At the HSEsol level, a substitutional Cu impurity at the Co site in Co₂AlSi₂ (No. 164) (substituted fraction x = 1/12) shows a density of states within about 0.4 eV of the Fermi level of 0.185 states/eV per atom.
At the r2SCAN+SOC level, a neutral vacant Zr site in Zr₂AlN (No. 166) (periodic cell with 52 atoms) shows a density of states within about 0.4 eV of the Fermi level of 0.367 states/eV per atom.
According to mBEEF, Ta2Co3 (Fdd2) has a density of states within about 0.4 eV of the Fermi level of 0.823 states/eV per atom.
At the r2SCAN+rVV10 level, RuPdGa₂ (No. 225) shows a density of states within about 0.4 eV of the Fermi level of 0.414 states/eV per atom.
At the HSE06 level, A15 triniobium aluminide (No. 223) shows a density of states within about 0.4 eV of the Fermi level of 1.008 states/eV per atom.
According to PBEsol, Mn₆FeCo (No. 123) (remark: doubtful) has a density of states within about 0.4 eV of the Fermi level of 1.203 states/eV per atom, a spin polarisation near the Fermi level of 9.10 % and a largest spin moment on one atom of 1.633 μB.
According to r2SCAN+SOC, a substitutional B impurity at the C site (next to 2 Nb, 3 Ta and 1 Ti) in Ta₃Nb₂TiC₆ (No. 2) (substituted fraction x = 1/12) has a density of states within about 0.4 eV of the Fermi level of 0.325 states/eV per atom.
According to LDA, Au substituting for Fe (next to 6 Ga and 3 U) in U3Fe2PtGa3 (P3) (1 in 6) has a density of states within about 0.4 eV of the Fermi level of 1.700 states/eV per atom, a spin polarisation near the Fermi level of 22.38 %, a net spin moment of the cell of 5.965 μB and a largest spin moment on one atom of 0.795 μB.